Computed values

rhombohedral MgPb3Se2Te2 (R3m) / r2SCANh+SOC / calculated direct gap Eg,dir 0.945 eV
monoclinic VP2 (C2/m) / r2SCAN+SOC / heat of formation -0.66 eV per atom
AlAs, +1% biaxial strain in the (111) plane / MACE-MPA-0 (machine-learned potential) / total energy per atom referenced to zero strain 2.380 meV atom⁻¹ / average in-plane stress (σxx + σyy)/2 (tensile > 0) 1.611 GPa
rhombohedral FeBiB2O6 (R-3) / r2SCAN+rVV10 (remark: not the ground state) / heat of formation -2.09 eV per atom
orthorhombic TlAgTe (Cmcm) / DFT (r2SCAN) / mh* (harmonic average over directions) 0.396 mₑ / energy difference ΔE with respect to the Pnma phase 12.57 meV atom⁻¹
orthorhombic ordered In0.8Al0.2P0.2As0.8 (Imm2) / evGW@r2SCAN / calculated direct gap Eg,dir 0.995 eV
rhombohedral PtRu3Sc2 (R-3m) / SevenNet-0 (machine-learned potential) / compression modulus 185 GPa
tetragonal Zr2TaCN2 (I4mm) / optB88-vdW / density of states within about 0.2 eV of the Fermi energy 0.295 states/eV per atom
tetragonal CdK2SiSe4 (I-42m), on the lattice of K2CdSiTe4 / DFT (r2SCAN) / calculated VBM–CBM gap 2.23 eV
trigonal AlCu2ScO4 (P-3m1) / rev-vdW-DF2 / conduction-band effective mass 0.60 mₑ
rhombohedral Al2B4N5As (R3) / N12 / mh* (harmonic average over directions) 1.240 mₑ
monoclinic InSbV2O8 (P2), on the lattice of BiSbV2O8 / hybrid DFT (HSE06) / calculated direct gap Eg,dir 3.760 eV
SrCu2O2 (I41/amd), -2% uniaxial strain along [001] / DFT (PBEsol) / ε(0) 16.9
orthorhombic PdPt5Ge2Si (Amm2) / hybrid DFT (HSE06) / heat of formation -0.70 eV per atom
NaInI4 (I-4) / r2SCAN+rVV10 / conduction-band effective mass 0.69 mₑ
tetragonal ordered Cd0.2Hg0.8Se0.4Te0.6 (I-4m2) / r2SCAN+rVV10 / heat of formation -0.24 eV per atom